First-principles data

Formula  Space group  Case  Method  Remark  Result
Cu2AgPt  R-3m, #166  Co(Pt), 25% Co  PBEsol  -  density of states N(E) averaged over approximately E_F ± 0.4 eV 0.460 states/eV per atom; DOS spin polarization near E_F -23.77 %; total spin moment m_s of the cell 1.604 μ_B; maximum site-projected spin moment 1.686 μ_B
GeSi3C3Sn  P1, #1  P(C) (site 6 of 6), 1 in 12  r²SCAN+SOC  -  density of states N(E) averaged over approximately E_F ± 0.4 eV 0.158 states/eV per atom
HfZr5Au2N2  I4/mmm  -  HSE06  -  density of states N(E) averaged over approximately E_F ± 0.4 eV 0.449 states/eV per atom; Hill-averaged shear modulus G_H 95.76 GPa; Young's modulus (Voigt–Reuss–Hill average) 242.9 GPa; highest Gamma-point phonon wavenumber of the calculated cell 587.9 cm-1; polycrystalline Poisson's ratio ν (Hill average) 0.269; longitudinal wave speed c_L in a polycrystal 5.468 km s⁻¹
SnGe8Si  R3m, #160  In(Ge) (site 4 of 8), 1 in 24  HSE06  -  density of states N(E) averaged over approximately E_F ± 0.4 eV 0.108 states/eV per atom
CoPtNi2Al4  I4/mmm  Sn substituting for Al, 1 in 16  PBEsol  -  density of states N(E) averaged over approximately E_F ± 0.4 eV 0.513 states/eV per atom; DOS spin polarization near E_F -12.86 %; total spin moment m_s of the cell 3.08 μ_B; maximum site-projected spin moment 0.659 μ_B
TaZr2Se5Te  P1, #1  neutral Ta(i), 36-atom cell  TM  -  density of states N(E) averaged over approximately E_F ± 0.4 eV 0.436 states/eV per atom
TaZr2TiSe8  C2/m, #12  neutral Va(Se) (site 3 of 4), 24-atom cell  HSE12s  -  density of states N(E) averaged over approximately E_F ± 0.4 eV 0.144 states/eV per atom
Ni3FeB2  C2, #5  Zn(Ni) (next to 4 B, 4 Fe and 7 Ni), 8.33% Zn  r2SCAN  -  density of states N(E) averaged over approximately E_F ± 0.4 eV 0.515 states/eV per atom; DOS spin polarization near E_F -31.85 %; total spin moment m_s of the cell 10.99 μ_B; maximum site-projected spin moment 2.634 μ_B
ZnCaBa  P4/mmm, #123  Sr(Ba), 12.5% Sr  N12  -  density of states N(E) averaged over approximately E_F ± 0.4 eV 0.941 states/eV per atom
ReMo3S6Te2  P1, #1  Cl(S) (site 6 of 6), 1 in 12  r²SCAN+D3(BJ)-ATM+SOC  -  density of states N(E) averaged over approximately E_F ± 0.4 eV 0.212 states/eV per atom
Y5Ir3  P63/mcm  Lu substituting for Y (14-fold site), 1 in 20  BEEF-vdW  -  density of states N(E) averaged over approximately E_F ± 0.4 eV 0.717 states/eV per atom
GaZnSr  P6_3/mmc, #194  -  mBEEF  -  density of states N(E) averaged over approximately E_F ± 0.4 eV 0.658 states/eV per atom
ThCr2Si2-type Ir2GdSi2  -  -  PBEsol  not the ground state  density of states N(E) averaged over approximately E_F ± 0.4 eV 0.386 states/eV per atom; DOS spin polarization near E_F -11.64 %; maximum site-projected spin moment 6.985 μ_B
gamma-MoC  -  Rh(Mo), 1 in 18  PBEsol  -  density of states N(E) averaged over approximately E_F ± 0.4 eV 0.247 states/eV per atom
ZrTi5C6  C2/m  -  LDA  -  density of states N(E) averaged over approximately E_F ± 0.4 eV 0.167 states/eV per atom
Al4AuPdY2  Amm2, #38  neutral Y(Al) (5-fold site), 32-atom cell  AM05  -  density of states N(E) averaged over approximately E_F ± 0.4 eV 0.391 states/eV per atom
Nb  Im-3m, #229  Rh(Nb), 1 in 32  HSE06  -  density of states N(E) averaged over approximately E_F ± 0.4 eV 1.092 states/eV per atom
Zn2PdPt5  Pbam, #55  neutral Zn(Pt) (site 3 of 3), 32-atom cell  LDA  -  density of states N(E) averaged over approximately E_F ± 0.4 eV 0.765 states/eV per atom
Y3NiIn2Ga3  P31m  -  PBEsol  -  density of states N(E) averaged over approximately E_F ± 0.4 eV 0.406 states/eV per atom
ZrTi2Fe3  P4/mmm  Cu substituting for Fe (next to 6 Fe, 4 Ti and 4 Zr), 1 in 12  r2SCAN  -  density of states N(E) averaged over approximately E_F ± 0.4 eV 0.430 states/eV per atom
LaMg2Si2  P4/mmm, #123  neutral Va(Si), 40-atom cell  HSE06  -  density of states N(E) averaged over approximately E_F ± 0.4 eV 0.267 states/eV per atom
ZrTaIr2  P4/mmm  Co substituting for Ir, 1 in 16  r2SCAN  -  density of states N(E) averaged over approximately E_F ± 0.4 eV 0.674 states/eV per atom
L12 Pd3Ti  -  Nb(Ti), 1 in 8  HSE12s  doubtful  density of states N(E) averaged over approximately E_F ± 0.4 eV 0.652 states/eV per atom
Al3Zr12Mg  P4/mmm, #123  -  r²SCAN+rVV10  -  density of states N(E) averaged over approximately E_F ± 0.4 eV 0.840 states/eV per atom
AlB2-type CrB2  -  Sn(Cr), 25% Sn  r2SCAN  -  density of states N(E) averaged over approximately E_F ± 0.4 eV 0.331 states/eV per atom; DOS spin polarization near E_F 52.20 %; total spin moment m_s of the cell 7.301 μ_B; maximum site-projected spin moment 2.500 μ_B
PtV3Hf2  R-3m, #166  Pd(Pt), 1 in 4  PBEsol  -  density of states N(E) averaged over approximately E_F ± 0.4 eV 0.898 states/eV per atom
CmO2  Fm-3m  Y substituting for Cm, 1 in 8  LDA+U  doubtful  density of states N(E) averaged over approximately E_F ± 0.4 eV 0.551 states/eV per atom; DOS spin polarization near E_F 99.53 %
YWO4  C2/c  Hf substituting for Y, 1 in 4  r²SCAN+D3(BJ)-ATM  -  density of states N(E) averaged over approximately E_F ± 0.4 eV 0.469 states/eV per atom
Ag2Ba4O  P2_1/m, #11  neutral Va(Ba) (14-fold site), 28-atom cell  BLYP  -  density of states N(E) averaged over approximately E_F ± 0.4 eV 0.647 states/eV per atom
Zn4Y3Sr  P4/mmm, #123  neutral Va(Y) (site 2 of 3), 32-atom cell  HSE03  -  density of states N(E) averaged over approximately E_F ± 0.4 eV 0.654 states/eV per atom
Ca2AgIn5  I4/mmm  neutral In interstitial, 32-atom cell  r2SCAN  -  density of states N(E) averaged over approximately E_F ± 0.4 eV 0.398 states/eV per atom
Y8CSe3S4  R-3m, #166  neutral S(Se), 32-atom cell  HSE06  -  density of states N(E) averaged over approximately E_F ± 0.4 eV 0.300 states/eV per atom